First-principles data

[r²SCAN] cementite-type Cr₃C: DOS within ~0.4 eV of E_F = 0.765 states/eV per atom, polycrystalline shear modulus in the Voigt-Reuss-Hill approximation = 156.3 GPa, polycrystalline Young's modulus (Hill) = 401.4 GPa, polycrystalline Poisson's ratio ν (Hill average) = 0.284, polycrystalline longitudinal sound velocity = 8.427 km s⁻¹, polycrystalline transverse sound velocity = 4.627 km s⁻¹
[LDA] Hf2Zr2NbS10 (space group P3m1): DOS within ~0.4 eV of E_F = 0.201 states/eV per atom
[r2SCAN+rVV10] MoSn₃S₈ (space group P3m1, trigonal): DOS within ~0.4 eV of E_F = 0.197 states/eV per atom
[PBEsol] Co₂Sn₃ (space group P4̄c2, tetragonal): DOS within ~0.4 eV of E_F = 0.712 states/eV per atom
[v2-sregTM] TaCo₄Ge₆ (space group I4̄2m, tetragonal) (remark: doubtful: the average over energy may be far from the value at the Fermi level itself, and can even change the other way): DOS within ~0.4 eV of E_F = 0.535 states/eV per atom
[LDA] Au₆InGe (space group Cmmm, orthorhombic): DOS within ~0.4 eV of E_F = 0.326 states/eV per atom
[optB88-vdW] Pt₂NiAgCu₈ (space group P2/m, monoclinic): DOS within ~0.4 eV of E_F = 0.540 states/eV per atom
[BEEF-vdW] Ta₃As₂ (space group P4/m, tetragonal), constrained to the V₃As₂ lattice: DOS within ~0.4 eV of E_F = 0.422 states/eV per atom
[TPSS] Sr3TiAl2O9 (space group P-3m1): DOS within ~0.4 eV of E_F = 0.536 states/eV per atom
[revTPSS] MgLaYAl (space group P4₂/mmc, tetragonal): DOS within ~0.4 eV of E_F = 0.792 states/eV per atom
[LDA] GaMnIr₂ (space group P4/mmm, tetragonal), 120° spin-spiral state: DOS within ~0.4 eV of E_F = 0.530 states/eV per atom, maximum site-projected spin moment = 3.304 μ_B, E − E(FM start) = 22.23 meV per Mn atom
[PBEsol] Sc6As4TeS (space group C2/m), +2% uniaxial strain along [001], other dimensions held: DOS within ~0.4 eV of E_F = 0.352 states/eV per atom, E(ε) − E(0) = 4.106 meV atom⁻¹, uniaxial stress (tension positive) = 3.185 GPa
[r²SCAN] SiSb₂Te₄ (space group R3̄m, rhombohedral), R3̄m atomic arrangement with 20% mixed pairs: DOS within ~0.4 eV of E_F = 0.366 states/eV per atom
[LDA] GaB5P6 (space group P3m1): DOS within ~0.4 eV of E_F = 0.094 states/eV per atom
[r²SCAN] CaYSe₂ (space group Imma, orthorhombic): DOS within ~0.4 eV of E_F = 0.317 states/eV per atom, energy relative to the ordered P4/mmm structure = -1.272 meV atom⁻¹
[PBEsol] BaTaO₃ (space group P6₃/mmc, hexagonal): DOS within ~0.4 eV of E_F = 0.208 states/eV per atom